DFT results

1. PtGeS (space group P213, cubic): r2SCAN shifted to the HSE06 gap long-wavelength limit of the optical refractive index n∞ 3.93, clamped-ion dielectric permittivity ε(∞) 15.5, real part of the complex refractive index at 589 nm 5.46, photon energy hν at the 1 per micron onset of direct absorption 1.92 eV, calculated absorption onset energy minus bandgap 0.40 eV, photon energy hν at the 10 per micron onset of direct absorption 2.04 eV
2. Er3Al5O12 (space group Ia-3d, cubic): r2SCAN shifted to the HSE06 gap (remark: 4f levels left out) long-wavelength limit of the optical refractive index n∞ 1.79, clamped-ion dielectric permittivity ε(∞) 3.20, real part of the complex refractive index at 589 nm 1.81, Abbe number Vd 67, photon energy hν at the 1 per micron onset of direct absorption 7.04 eV, calculated absorption onset energy minus bandgap 0.58 eV [measured: refractive index 1.853 (garnet, single crystal, at 589 nm)]
3. RaF4 (space group R-3m): r2SCAN shifted to the HSE06 gap long-wavelength limit of the optical refractive index n∞ 2.19, clamped-ion dielectric permittivity ε(∞) 4.78, zero-frequency electronic birefringence Δn(0) 1.603, photon energy hν at the 1 per micron onset of direct absorption 3.00 eV, calculated absorption onset energy minus bandgap 0.02 eV, photon energy hν at the 10 per micron onset of direct absorption 3.00 eV
4. LaNb2O6Cl (space group Pnma, orthorhombic): r2SCAN shifted to the HSE06 gap long-wavelength limit of the optical refractive index n∞ 2.15, clamped-ion dielectric permittivity ε(∞) 4.64, real part of the complex refractive index at 589 nm 2.22, zero-frequency electronic birefringence Δn(0) 0.048, birefringence at 589 nm 0.049, Abbe number Vd 23
5. NiP2S6 (space group C2, monoclinic): r2SCAN+rVV10 shifted to the HSE06 gap long-wavelength limit of the optical refractive index n∞ 3.60, clamped-ion dielectric permittivity ε(∞) 12.9, real part of the complex refractive index at 589 nm 2.36, zero-frequency electronic birefringence Δn(0) 0.832, birefringence at 589 nm 0.159, photon energy hν at the 1 per micron onset of direct absorption 1.13 eV
6. K2Pt(SH)6 (space group P-3): r2SCAN+rVV10 shifted to the HSE06 gap long-wavelength limit of the optical refractive index n∞ 2.07, clamped-ion dielectric permittivity ε(∞) 4.30, real part of the complex refractive index at 589 nm 2.19, zero-frequency electronic birefringence Δn(0) 0.049, birefringence at 589 nm 0.038, Abbe number Vd 11
7. C2H4NaO6P (space group P2/c, monoclinic): r2SCAN+rVV10 shifted to the HSE06 gap long-wavelength limit of the optical refractive index n∞ 1.53, clamped-ion dielectric permittivity ε(∞) 2.34, real part of the complex refractive index at 589 nm 1.54, zero-frequency electronic birefringence Δn(0) 0.071, birefringence at 589 nm 0.074, Abbe number Vd 75
8. Cr4GeS8 (space group F-43m, cubic): r2SCAN shifted to the HSE06 gap long-wavelength limit of the optical refractive index n∞ 3.20, clamped-ion dielectric permittivity ε(∞) 10.2, real part of the complex refractive index at 589 nm 3.32, photon energy hν at the 1 per micron onset of direct absorption 0.86 eV, calculated absorption onset energy minus bandgap 0.02 eV, photon energy hν at the 10 per micron onset of direct absorption 1.86 eV